DFT results

| crystal | space group | theory | remark | result |
|---|---|---|---|---|
| Na6CaI8 | Fm-3m | r²SCAN shifted to the HSE06 gap+SOC | - | photon energy hν at the 10 per micron onset of direct absorption 5.22 eV; α_direct at λ = 589 nm 0.00 per μm; limiting efficiency of a 0.5-micrometre-thick solar cell based on the direct absorption spectrum 0.0 % |
| Ho3Al5O12 | Ia-3d | HSE06 hybrid DFT | 4f levels left out | theoretical bandgap 6.3 eV |
| Ti5Nb | Cmmm | r2SCAN meta-GGA | - | magnetic moment per atom 0.0 μ_B/atom |
| ScRuZn2 | I4/mmm | r2SCAN meta-GGA | - | per-atom electron population of the occupied Sc(3d) states 2.1; Sc 3d-band center vs. EF (occupied states) -2.39 eV; per-atom electron population of the occupied Ru(4d) states 7.8; Ru 4d-band center vs. EF (occupied states) -2.04 eV; per-atom electron population of the occupied Zn(3d) states 9.9; Zn 3d-band center vs. EF (occupied states) -7.46 eV |
| Sn8Sb3 | R-3m | r²SCAN+rVV10 | - | reflectivity (450 nm) 88 %; reflectivity (550 nm) 89 %; reflectivity (633 nm) 88 %; reflectivity (650 nm) 88 % |
| Zr4TiCo | P4/mcc | r2SCAN meta-GGA | - | volume per atom 20 Å^3/atom |
| Ni(N2H4)3(NO3)2 | P-3c1 | r²SCAN+rVV10 | - | ⟨q_Bader⟩(Ni) 1.18 e; ⟨q_Bader⟩(O) -0.58 e; ⟨q_Bader⟩(N) -0.36 e; ⟨q_Bader⟩(H) 0.43 e |
| Fe3PdP2 | Pmc21 | r2SCAN meta-GGA | - | nearest-neighbour Fe–P distance 2.14 Å; nearest-neighbour Pd–P distance 2.46 Å |
| CuNiRhF6 | P42nm | r²SCAN+U | - | electron DOS effective mass 7.9 m_0; 300 K effective density of conduction-band states NC 5.6e+20 cm⁻³; ΔE to next CB (same spin) 0.00 eV; spin splitting between the conduction band edges 0.57 eV; mh* 7.3 m_0; valence band DOS mass 11 m_0 |
| RaAm(PO4)2 | C2/c | r2SCAN meta-GGA | - | electron m* (∥ c) 3.0 m_0; conduction-band effective mass along b 6.0 m_0 |
| AlSnS2 | P3m1 | r²SCAN+rVV10 | - | Vzz(Al) 0.26 ×10²¹ V/m²; EFG asymmetry (Al) 0.00; absolute value of the nuclear quadrupole coupling constant of aluminum 0.928 MHz; maximum aluminum nuclear quadrupole resonance (NQR) frequency 0.278 MHz |
| Tb2Ru3Si5 | Ibam | r2SCAN meta-GGA | - | ratio of absorption cross-section to particle volume for a small sphere suspended in water at wavelengths of 400 to 700 nm 12 μm²/μm³; ratio of absorption cross-section to particle volume for a small sphere suspended in water at wavelengths of 700 to 1350 nm 4.9 μm²/μm³ |
| SrAl3(BO3)4 | R32 | r2SCAN meta-GGA | - | effective hole mass parallel to the ab plane 5.5 m_0; hole effective mass along the c axis 5.4 m_0 |
| HgCrCl3 | R-3 | r²SCAN+U+rVV10 | - | local magnetic moment on Cr 2.77 μB |
| RbAuI6 | P-1 | r²SCAN+rVV10 shifted to the HSE06 gap | - | theoretical absorption onset relative to the band gap 0.34 eV; photon energy hν at the 10 per micron onset of direct absorption 1.91 eV; α_direct at λ = 589 nm 22 per μm; limiting efficiency of a 0.5-micrometre-thick solar cell based on the direct absorption spectrum 22.1 % |
| Ti2VAuC | P4/mmm | r²SCAN+SOC | - | anisotropy constant K 0.36 MJ/m³; MCA energy 0.16 meV per magnetic atom |